Compound & Symmetry & Case & Method & Remark & Result \\
\hline
PtLi$_{3}$NaO$_{4}$ & Cm, #8 & - & r2SCAN & - & energy of mixing from Li4PtO4 and Na4PtO4 in the I4/m structure 31.69 meV/atom \\
TaW$_{2}$VS$_{8}$ & P3m1, #156 & Va$_\text{W}$ (q = 0) (site 2 of 2), vs. pure elements, 36 atoms/cell & PBEsol & doubtful: it includes the strain energy of another functional's geometry & formation energy 5.85 eV \\
Sc$_{2}$CF$_{2}$ & R$\bar{3}$m, #166 & - & HSE06+D3 & - & lattice constant a 3.262 Å; lattice constant c 21.59 Å; density 3.502 g/cm³; mean distance to the nearest neighbour 2.211 Å; mean spacing of the layers 7.199 Å \\
Ga$_{2}$Ag$_{3}$Sc$_{2}$ & C2/m, #12 & Si$_\text{Ga}$, 1-in-8 replacement & PBEsol & - & substitution energy -0.12 eV \\
Ca2RhF8 & C2/m & (001) surface, 4.2 Å film & PBEsol & - & density of states within about 0.2 eV of the Fermi level 0.556 states/eV per atom; spin polarisation near the Fermi level -99.41 %; largest spin moment on one atom 0.582 μB \\
Pt$_{6}$TiY & P4/mmm, #123 & Vac$_\text{Pt}$ (q = 0) (next to 8 Pt, 2 Ti and 2 Y), vs. pure elements, 32 atoms/cell & PET-MAD-S 1.6 (machine-learned potential) & - & formation energy 1.89 eV \\
InPdTi$_{2}$ & P4/mmm, #123 & - & v2-sregTM & - & density of states within about 0.4 eV of the Fermi level 1.175 states/eV per atom \\
Zn$_{2}$ZrSc (1 1 0) surface & Fm$\bar{3}$m, #225 & film thickness 9.3 Å & r2SCAN & - & surface energy 1.58 J/m² \\